* a single Ni adatom on Si(100)-(2×1), with one H on each dimer atom: r2SCAN+rVV10 (remark: the saddle lies beneath the surface) shortest distance to an Si atom at the transition state of the lowest-barrier hop 2.15 angstrom, zTS − z_top(clean) for the lowest-barrier hop -2.17 angstrom, Bader charge at the saddle point of the lowest-barrier hop -0.82 e
* single Mo adatom on bare C54-TiSi2(001): r2SCAN+rVV10 (remark: probably depends on the cell's size; the program warned about an electronic state; the thin slab distorts; the surface is metastable, as it has a lower form) shortest distance to an Si atom at the transition state of the lowest-barrier hop 2.30 angstrom, zTS − z_top(clean) for the lowest-barrier hop 1.62 angstrom, Bader charge at the saddle point of the lowest-barrier hop -0.26 e, absolute value of the Hirshfeld-projected spin moment on the adatom, easiest-hop TS 0.69 μB
* a single B adatom on bare NiSi(010), in the setting Pnma, whose b is the shortest axis: r2SCAN+rVV10 (remark: it lies within the top layers, so is no ordinary adatom; probably depends on the cell's size; the thin slab distorts; the surface is metastable, as it has a lower form) closest Si separation at the energetically most favourable adsorption site 2.00 angstrom, adatom z coordinate at its ground-state site, with the clean surface's topmost atom at z = 0 -0.29 angstrom, Bader charge at the lowest-energy site -0.78 e, size of the adatom's Hirshfeld spin moment at its lowest-energy binding site 0.00 μB